Simulation summary

HSE06 on r2SCAN+rVV10 geometries run on Mg and Hf co-doped wurtzite GaN (16.7% and 16.7% of cation sites, respectively), fully relaxed, single Ga32Mg8Hf8N48 SQS (remark: this method missed its lab check) finished: calculated band gap (counting any defect levels) = 2.90 eV
HSE06 on r2SCAN+rVV10 geometries run on layered hexagonal GaN doped with 8.33 cat% B, held flat, wz (0001) in-plane lattice, ε∥ = +1%, 1 SQS, Ga44B4N48 (remark: this method missed its lab check) finished: calculated band gap (counting any defect levels) = 3.42 eV
HSE06 on r2SCAN+rVV10 geometries run on Pca2₁ Hf0.5Zr0.5O2 with 3.12% Cd on cation sites, compensated by vacancies on 1.56% of O sites, fully relaxed, one Zr16Hf15CdO63 SQS, lowest unconstrained polarization switching pathway found for 32 f.u. finished: calculated band gap (at the transition state) = 5.20 eV
HSE06 on r2SCAN+rVV10 geometries run on NaCl-type AlN with Sc substituting 37.5% of the cations, fully relaxed, single Al30Sc18N48 SQS (remark: this method missed its lab check) finished: calculated band gap (counting any defect levels) = 2.33 eV
r²SCAN run on zirconium-doped wurtzite Al0.75Sc0.25N (18.8% of the cation sites) with 6.25% compensating cation vacancies, fully relaxed, single Al24Sc12Zr9N48 SQS (remark: the same calculation in HSE06 missed its lab check) finished: calculated band gap (counting any defect levels) = 2.31 eV
HSE06 on r2SCAN+rVV10 geometries run on a 3-layer stack of MoSi2N4 in AbBcBbA BcCaCcB CaAbAaC stacking, sites lettered from the bottom, anions in capitals (remark: not checked against measurements) finished: calculated band gap = 2.12 eV
HSE06 on r2SCAN+rVV10 geometries run on wurtzite GaN with In on 33.3% of the cation sites, (0001) film at -2% biaxial strain, one quasi-random Ga32In16N48 cell, lowest unconstrained path found for polarization reversal in 48 formula units finished: calculated band gap (at the transition state) = 2.17 eV
HSE06 on r2SCAN+rVV10 geometries run on wurtzite GaN containing 8.33 at.% gadolinium relative to total cations, (0001) film, εxx = εyy = +1%, single SQS cell (Ga44Gd4N48), lowest unconstrained switching pathway found, 48 f.u. switched (remark: 4f levels left out) finished: calculated band gap (at the transition state) = 2.82 eV
DD-PBE0 on r2SCAN+rVV10 geometries run on coherent periodic TiO2/GeO2 multilayer in the anatase structure with (001)-oriented layers, (m, n) = (1, 1) cation layers, stress σ = 0, space group I-4m2 (remark: not checked against measurements) finished: calculated band gap = 4.21 eV
GGA-PBEsol run on P21/c ZrO2 with 12.5% of the cations replaced by La, charge-balanced by O vacancies at 3.12% site concentration, εxx = εyy = +2% referred to the polar phase's (111) plane, this phase's own lowest-energy orientation, one SQS realization, Zr28La4O62 (remark: not checked against measurements) finished: calculated band gap (counting any defect levels) = 3.58 eV
HSE06 on r2SCAN+rVV10 geometries run on Pca2₁ HfO2 with 6.25% Pb on cation sites, compensated by vacancies on 3.12% of O sites, stress-free, one SQS (Hf30Pb2O62), homogeneous switching, polar layers become spacers and spacers become polar finished: calculated band gap (at the transition state) = 4.37 eV
GGA-PBEsol run on layered hexagonal Al0.75Sc0.25N doped with 8.33 cat% B, held flat, fully relaxed, single Al32Sc12B4N48 SQS (remark: the same calculation in HSE06 missed its lab check) finished: calculated band gap (counting any defect levels) = 1.51 eV